At the BEEF-vdW level, Au1 Ca1 Li1 (Imm2, No. 44) (external pressure of 1.5 GPa) shows a DOS near E_F (about ±0.2 eV) of 0.476 states/eV per atom.
According to r2SCAN-L, Al1 Nb2 W1 (Fm3̄m, No. 225) has a DOS near E_F (about ±0.2 eV) of 1.115 states/eV per atom and an average Fermi velocity of 2.665 10⁵ m/s.
According to DFT-HSE06, ordered CdGa₀.₅Al₀.₅ (C2/m, No. 12) has a DOS near E_F (about ±0.2 eV) of 0.309 states/eV per atom and an average Fermi velocity of 13.11 10⁵ m/s.
According to optB86b-vdW, Al1 Co2 Ir1 Pt2 (P4mm, No. 99) (using the Co₂Pt₂NiAl cell parameters) has a DOS near E_F (about ±0.2 eV) of 1.043 states/eV per atom, a spin polarization ratio near the Fermi energy of -38.67 % and a maximum spin magnetic moment on a single atom of 1.789 μB.
According to DFT-PBEsol, Li2LaS3 (P-3m1) has a DOS near E_F (about ±0.2 eV) of 0.749 states/eV per atom, an elastic stiffness constant C11 of 74.35 GPa, an elastic stiffness constant C12 of 36.48 GPa, an elastic stiffness constant C13 of 29.66 GPa, an elastic stiffness constant C33 of 46.89 GPa and an elastic stiffness constant C44 of -13.15 GPa.
At the TM level, Al3 Ca3 Sn2 Zn1 (P6̄2m, No. 189) shows a DOS near E_F (about ±0.2 eV) of 0.362 states/eV per atom.
At the BEEF-vdW level, NiAs-type SnCu shows a DOS near E_F (about ±0.2 eV) of 0.341 states/eV per atom and an average Fermi velocity of 11.01 10⁵ m/s.
At the DFT-PBEsol level, ordered W₀.₈Mo₀.₂ (Fmmm, No. 69) (uniaxial [010] strain of +1.6%) shows a DOS near E_F (about ±0.2 eV) of 0.505 states/eV per atom, a total energy per atom referenced to zero strain of 4.482 meV per atom and a uniaxial stress (+ tensile, − compressive) of 5.882 GPa.
At the DFT-HSE06 level, CaGe2Zn2 (I4/mmm) (on the lattice of CaCu2Zn2) shows a DOS near E_F (about ±0.2 eV) of 0.236 states/eV per atom.
According to DFT-HSE06, Ge2 Sc1 (Cmcm, No. 63) (uniaxial [001] strain of +3.6%) has a DOS near E_F (about ±0.2 eV) of 0.304 states/eV per atom, a total energy per atom referenced to zero strain of 11.58 meV per atom and a uniaxial stress (+ tensile, − compressive) of 5.757 GPa.
According to WC, ordered IrGa₀.₅Al₀.₅ (P4/mmm, No. 123) (using the Co₂GaAl cell parameters) has a DOS near E_F (about ±0.2 eV) of 0.246 states/eV per atom and an average Fermi velocity of 4.131 10⁵ m/s.
At the r2SCAN+rVV10 level, Co2 Ge2 Zr1 (I4/mmm, No. 139) ((110) in-plane biaxial strain of -1.6%) shows a DOS near E_F (about ±0.2 eV) of 0.535 states/eV per atom, a total energy per atom referenced to zero strain of 8.607 meV per atom and a mean biaxial stress (tension positive) of -6.175 GPa.
According to r2SCAN+rVV10, Cr1 Mo2 O6 V1 (R3, No. 146) (external pressure of 6 GPa) has a DOS near E_F (about ±0.2 eV) of 0.420 states/eV per atom.
According to HISS, MgCuAl (Imma) has a DOS near E_F (about ±0.2 eV) of 0.180 states/eV per atom.
According to DFT-r2SCAN, η-AuSn₄ (Ccce, No. 68) (uniaxial [100] strain of +1.6%) has a DOS near E_F (about ±0.2 eV) of 0.415 states/eV per atom and a uniaxial stress (+ tensile, − compressive) of 0.776 GPa.
At the SOGGA level, Ag1 Au2 Sn2 (P3̄m1, No. 164) (using the Pd₂AgSn₂ cell parameters) (remark: doubtful) shows a DOS near E_F (about ±0.2 eV) of 0.343 states/eV per atom.
At the rSCAN level, Ce1 Fe1 Ge3 (I4mm, No. 107) (+2% [001] uniaxial strain, lateral dimensions fixed) (remark: doubtful: the average over energy may be far from the value at the Fermi level itself, and can even change the other way) shows a DOS near E_F (about ±0.2 eV) of 0.960 states/eV per atom.
According to mBEEF, Nb5 Ta2 Ti1 (I4/mmm, No. 139) has a DOS near E_F (about ±0.2 eV) of 1.511 states/eV per atom.
According to optB86b-vdW, Mg5 Zn1 (P6̄m2, No. 187) has a DOS near E_F (about ±0.2 eV) of 0.399 states/eV per atom.
According to MS-PBEl, Au3Sb (I4/mmm) has a DOS near E_F (about ±0.2 eV) of 0.407 states/eV per atom and an average Fermi velocity of 7.389 10⁵ m/s.
At the optB88-vdW level, Cu1 Pt2 W1 (Pmmm, No. 47) shows a DOS near E_F (about ±0.2 eV) of 0.696 states/eV per atom and an average Fermi velocity of 4.648 10⁵ m/s.
According to DFT-PBEsol, Ge2 Pb1 Si1 (C2/m, No. 12) (uniaxial [010] strain of +3%) has a DOS near E_F (about ±0.2 eV) of 0.080 states/eV per atom, a total energy per atom referenced to zero strain of 5.458 meV per atom and a uniaxial stress (+ tensile, − compressive) of 2.195 GPa.
At the DFT-HSE06 level, Cu2 Ni1 Sn2 (P6̄m2, No. 187) (using the PdCu₂Sn₂ cell parameters) shows a DOS near E_F (about ±0.2 eV) of 0.245 states/eV per atom.
At the DFT-r2SCAN level, C2 Ge2 Pb3 Sn1 (Pmm2, No. 25) ((001) in-plane biaxial strain of -0.8%) shows a DOS near E_F (about ±0.2 eV) of 0.250 states/eV per atom, a total energy per atom referenced to zero strain of 0.931 meV per atom and a mean biaxial stress (tension positive) of -0.797 GPa.
At the SCAN level, TiVMoPt (F-43m) shows a DOS near E_F (about ±0.2 eV) of 1.002 states/eV per atom and an average Fermi velocity of 2.573 10⁵ m/s.
At the LAK level, Au2CdGeTe4 (I-42m) shows a DOS near E_F (about ±0.2 eV) of 0.049 states/eV per atom.
According to DFT-PBEsol, As2 W1 (C2/m, No. 12) ((001) in-plane biaxial strain of -1%) has a DOS near E_F (about ±0.2 eV) of 0.370 states/eV per atom, a total energy per atom referenced to zero strain of 3.349 meV per atom and a mean biaxial stress (tension positive) of -3.262 GPa.
At the DFT-r2SCAN level, Lu2 S1 (P4/nmm, No. 129) shows a DOS near E_F (about ±0.2 eV) of 0.541 states/eV per atom, an isotropically averaged Drude plasma energy of 3.033 eV, an intraband plasma energy for polarisation parallel to the basal plane of 2.944 eV, a c-axis unscreened plasma energy of 3.204 eV, a mean ρ_0 × λ over crystal directions of 23.20 10⁻¹⁶ Ω m² and an in-plane ρ_0 × λ (⊥ c) of 24.85 10⁻¹⁶ Ω m².
At the DFT-PBEsol level, InAu2Sb (Pm) (-0.75% uniaxial strain along [010]) shows a DOS near E_F (about ±0.2 eV) of 0.393 states/eV per atom, an average Fermi velocity of 9.028 10⁵ m/s, a total energy per atom referenced to zero strain of 0.181 meV per atom and a uniaxial stress (+ tensile, − compressive) of -0.319 GPa.
At the DFT-PBEsol level, ordered GaP₀.₅Sb₀.₅ (R3m, No. 160) (uniaxial [0001] strain of +1.2%) shows a DOS near E_F (about ±0.2 eV) of 0.043 states/eV per atom, a total energy per atom referenced to zero strain of 1.311 meV per atom and a uniaxial stress (+ tensile, − compressive) of 1.448 GPa.
At the DFT-PBEsol level, Be2 Si1 (Fm3̄m, No. 225) shows a DOS near E_F (about ±0.2 eV) of 0.148 states/eV per atom.
At the DFT-PBEsol level, Ba1 Ga1 (Imma, No. 74) shows a DOS near E_F (about ±0.2 eV) of 0.706 states/eV per atom, an average Fermi velocity of 4.039 10⁵ m/s, an isotropically averaged Drude plasma energy of 3.329 eV and a mean ρ_0 × λ over crystal directions of 20.57 10⁻¹⁶ Ω m².